| Formula | Symmetry | System | Theory | Result |
|---|---|---|---|---|
| ScTiB2Cl2 | P3m1 | wavelength: 633, thickness: 10 | DFT-PBEsol | chroma C* 4; share of sunlight that a flat surface absorbs 60 %; transmittance of daylight through a film 10 nm thick 41 %; width of the hyperbolic range of photon energy 0.26 eV; contrast of the reflectance between polarisations at 633 nm 2 points |
| AsAuTe | P2<sub>1</sub>3, No. 198 | - | r2SCAN+rVV10 | formation energy 0.0 eV/atom |
| 1T-NbSe<sub>2</sub> | - | - | r2SCAN+rVV10 | share of sunlight that a flat surface absorbs 55 %; plasmonic quality −ε1/ε2 at 633 nm 0.00; reflectance at 633 nm 42 % |
| KGaAsH | P3m1 | - | DFT-r2SCAN | volume 21 Å³/atom |